The (100) face of Ag2BeS4Sn in #121 (13.1 Å film) was studied in r2SCAN meta-GGA, where its surface energy equals 0.8 J/m².

The (10-11) face of CoO6Pt2 in #162 (12.0 Å film) was studied in r2SCAN meta-GGA, where its surface energy equals 1.2 J/m².

Within r2SCAN+D4, the (010) face of AsNa2Tl in #11 (9.1 Å film) is found to have a surface energy of 0.5 J/m².

The (10-10) surface of Pd5Zn in P-62m (4.1 Å film) was studied in MS-B86bl (remark: doubtful: it includes the strain energy of another functional's geometry), where its surface energy equals 1.7 J/m².

The (010) face of AgAlSr2 in #11 (7.0 Å film) was studied in r2SCAN+SOC, where its surface energy equals 0.6 J/m².

Within GGA-PBEsol, the (101) surface of AuAg2S2 in I4/mmm (10.8 Å film) is found to have a surface energy of 0.3 J/m².

Within r2SCAN+SOC, the (11-20) face of N4NbW2Zr in #187 (5.9 Å film) (remark: doubtful: it includes the strain energy of another functional's geometry) is found to have a surface energy of 2.1 J/m².

The (101) face of Fe2MnNi3 in #123 (7.2 Å film) was studied in SCAN+rVV10 (remark: doubtful: it includes the strain energy of another functional's geometry), where its surface energy equals 2.7 J/m².

The (100) surface of MgHgTe2 in Pmn21 (4.6 Å film) was studied in GGA-PBEsol, where its surface energy equals 0.2 J/m².

Within PET-OMat-S (machine-learned potential), the (110) face of In8Sn3 in #12 (8.7 Å film) is found to have a surface energy of 0.3 J/m².

Within PET-MAD-S 1.6 (machine-learned potential), the (10-11) surface of Ni2CuSn4 in R-3m (3.6 Å film) is found to have a surface energy of 0.9 J/m².

The (11-20) face of ordered Ba0.5Sr0.5Te in #160 (9.4 Å film) was studied in PET-MAD-S 1.6 (machine-learned potential), where its surface energy equals 0.6 J/m².

The (11-20) face of ordered MnAs0.5Sb0.5 in #187 (3.7 Å film) was studied in MACE-MPA-0 (machine-learned potential), where its surface energy equals 0.7 J/m².

Within r2SCAN meta-GGA, the (100) face of CoTe2 (cobalt ditelluride) in #12 (9.6 Å film) is found to have a surface energy of 0.5 J/m².

The (100) surface of V9Ir in C2/m (18.0 Å film) was studied in r2SCAN meta-GGA (remark: doubtful: it includes the strain energy of another functional's geometry), where its surface energy equals 3.4 J/m².

The (11-20) face of Co4FeNi in #156 (3.7 Å film) was studied in PET-OMat-S (machine-learned potential), where its surface energy equals 2.5 J/m².